Calculated properties

crystal & case & method & result \\
\hline
gas-phase association complex of NH$_3$ and cyclo-(OSiH$_2$OSiH$_2$) preceding formation of NH$_2$SiH$_2$OSiH$_2$OH & singlet; second reactant: a molecular model of a siloxane ring of two Si; surface modeled: silica & ωB97X-D3(BJ) & Si-N bond distance (bond that forms during the reaction) 2.16 Å; Mayer bond order (MBO) of the Si–N bond created during the reaction 0.43 \\
reactant complex of the gas-phase reaction Si(CH3)2(N(CH3)2)2 + Si(OH)(NH2)3 → Si(CH3)2(N(CH3)2)(OSi(NH2)3) + HN(CH3)2 & singlet; second reactant: a molecular model of a silanol on nitride; surface modeled: silicon nitride & ωB97X-D3(BJ) & d(Si–N) for the bond broken by the reaction 1.76 Å; Si–N Mayer BO (bond cleaved in the reaction) 0.93; d(H–O) for the bond broken by the reaction 0.98 Å; H–O Mayer BO (bond cleaved in the reaction) 0.87; Si-O bond distance (bond that forms during the reaction) 3.89 Å; Mayer bond order (MBO) of the Si–O bond created during the reaction 0.00 \\
third intermediate in the aqueous cleavage of the Si-N bond of Si(NH2)(OH)2-N(SiH3)2 (a cluster model of silicon nitride) by HF & 3 further explicit waters, etchant at 1 mol/L, associative path; at this point: adduct & B3LYP-D4/C-PCM & Si-N bond distance (bond to the leaving group) 2.143 Å; silicon–fluorine distance in the new bond 1.652 Å; angle between the newly formed bond and the leaving-group bond 84 ° \\
intermediate in the aqueous cleavage of the Si-N bond of Si(OH)3-NH2 (a cluster model of silicon nitride) by acetic acid & 3 further explicit waters, etchant at 1 mol/L, associative path; at this point: adduct & B3LYP-D4/C-PCM & Si-N bond distance (bond to the leaving group) 1.946 Å \\